First-principles data

tetragonal MgZnSe<sub>2</sub> [P-4m2], lithium substituting for zinc (LiZn), an ordered alloy by r2SCAN+rVV10 with HSE06 band edges (remark: a further charge may be stable; this method missed its lab check) => q<sub>max</sub> (stable charge states) 0.00 e, lowest thermodynamically stable charge state -1 e
hexagonal La2O3 [P-3m1], N on O's site next to interstitial H, charge -1, spin 1/2, on the O site with 6 La at a mean 2.73 Å, about C3v symmetry, nucleus: La with 6 O at 2.36 to 2.78 Å, 1 H at 2.38 Å and 1 N at 2.83 Å, 2.38 Å from the atom with the most spin, mean of 3 alike by DD-PBE0 on HSE06 geometries (remark: this charge is never the stable one) => Voronoi spin population of the atom 0.061 electrons
the reaction AlH2(N(CH3)3)* → AlH(N(CH3)3)* + H* on Pt(111) by r2SCAN+rVV10//rev-vdW-DF2 (remark: the same calculation in rev-vdW-DF2 missed its lab check; a pose with a barely broken bond is lower; the path may rise further; only an estimate, as no saddle converged) => E<sub>a</sub> from the adsorbed reactant 0.14 eV
the aqueous cleavage of the Ge-Ge bond of GeH(GeH3)(OH)-GeH3 (a cluster model of germanium) by HF with H3O⁺, 3 further explicit waters, etchant at 1 mol/L, its parts already together, associative path by ωB97M-V/SMD//B3LYP-D4 (remark: this method missed its lab check; the change with temperature is unreliable; ωB97M-V's barriers for Ge and SiGe are far above those from measured etch rates) => ΔG‡(80 °C, largest rise from reactants or any earlier minimum) 149.2 kJ mol⁻¹, log₁₀(k<sub>TST</sub>/s⁻¹) per bond (80 °C, [preassociated etchant] = 1 M) -9.2
isolated Cu adatom on strained Ag(111) (in-plane ε<sub>xx</sub> = ε<sub>yy</sub> = −3%) by GGA-PBEsol (remark: not checked against measurements) => surface migration energy by the hopping mechanism, easiest direction 0.069 eV
polar orthorhombic (Pca21) ZrO<sub>2</sub> with Al on 3.12% of the cation sites and V on 3.12% of the cation sites, stress-free, one quasi-random Zr30AlVO64 cell by r2SCAN+rVV10 => direction-averaged clamped-strain static permittivity 28.7, κ along the long axis a (static, fixed strain) 23.6, strain-clamped static dielectric constant ε<sub>bb</sub> 30.7, ε<sub>33</sub>^S (static, polar axis c) 31.8
trigonal LiNbO<sub>3</sub>, tin substituting for niobium (SnNb) by HSE (remark: the host's gap is unsure; not checked against measurements) => (+/-) thermodynamic transition level above the valence band edge 1.28 eV, (+/-) thermodynamic transition level below the conduction band edge 3.85 eV
4H-SiC [P63mc], Si on C's site next to Si on C's site, 4H polytype, charge 0, Cs symmetry, atom: the defect's Si, with 4 Si as neighbours by r²SCAN => largest wavenumber from the one-atom partial Hessian (rest of the lattice frozen) 539 cm^-1, Einstein wavenumber along the intermediate principal axis (all other atoms fixed) 519 cm^-1, lowest principal Einstein frequency of the atom with the rest of the lattice held fixed 485 cm^-1
bare amorphous Al<sub>2</sub>O<sub>3</sub>, one impact of a neutral 50 eV Ar atom, incident along the normal, on a line that passes 0.79 Å from O 0.6 Å below the top and 0.88 Å from Al 1.2 Å below the top, slab at 0 K, depths below the host's highest atom, negative above it by r2SCAN molecular dynamics (remark: one trajectory, not a mean; a learned potential made the glass) => projectile depth d(t = 31.6 fs) 0.48 Å, projectile depth d(t = 52.6 fs) 0.62 Å, projectile depth d(t = 79.8 fs) 0.33 Å, projectile depth d(t = 101.3 fs) -0.12 Å, projectile depth d(t = 139.3 fs) -1.07 Å, projectile depth d(t = 157.9 fs) -1.55 Å
glassy In<sub>2</sub>O<sub>3</sub>, O atom (bonded to 4 In; 3.43 Å from the defect) at an O vacancy with one H 3.8 Å away (charge -1; as H on metal; the missing O was bonded to 3 In; the metals nearest to the vacant site are In at 1.8 Å, In at 1.9 Å, In at 2.2 Å, In at 3.5 Å and In at 3.5 Å) by r²SCAN (remark: not checked against measurements; a learned potential made the glass; it may ionize in a larger cell; metals trap two of the electrons, and in HSE06 such forms are almost never as stable as charge +1; without the cell's charged background, about 0.2 eV higher per unit of positive charge; with the core hole its sign may differ) => O 1s binding energy shift without final-state effects, relative to the O average in the defect-free film 0.10 eV, initial-state O 1s core-level binding energy shift relative to the same atom in the defect-free structure -0.13 eV
In-Ga-Zn oxide (amorphous, 3:2:1 metal atomic ratio), O atom (neighbours Ga at 1.87 Å (which has 4 O), In at 2.18 Å (6 O), In at 2.28 Å (6 O), In at 2.31 Å (6 O)), defect-free, quenched sample 5, 1 eV broadening, energy scale calibrated to ZnO's measured peak by r2SCAN with a full core hole (remark: such values missed their lab check; a learned potential made the glass) => leading-edge position of the O K-edge XAS at σ<sub>abs</sub> = 0.25 Mb 532.21 eV, O K-edge XAS intensity-weighted average energy (IWAE, 528–548 eV) 538.45 eV, location of the 1st of 2 maxima in the O K-edge absorption cross-section 534.0 eV, energy of the 2nd of 2 peaks in the O K-edge XANES 538.3 eV
hydroxylated β-Ga2O3(010), with 5.8 terminal OH and 5.8 bridging OH per nm², reaction O-H* + In(acac)3 → O-In(acac)2* + Hacac (first ligand exchange), 1.37 nm² cell by ωB97M-V//r2SCAN+rVV10 (remark: not checked against measurements) => ΔE<sub>rxn</sub> from the separated reactants to the separated products -0.93 eV, reaction energy from separated reactants to separated products, best site found -1.42 eV, energy of the adsorbed products relative to the separated reactants, before desorption -1.82 eV, ΔE<sub>des</sub> of the gaseous product 0.89 eV